the ligand redistribution RhF6(g) + SiH2I2(g) → RhF5I(g) + SiH2FI(g) was studied in ωB97X-D3(BJ) (remark: spin-contaminated; a ground state's spin is unsure), where its new Rh–I bond length in the first product equals 2.68 Å, its Mayer bond order of the new Rh-I bond in the first product equals 0.68 and its Hirshfeld charge of Rh in the first product equals 0.81 e.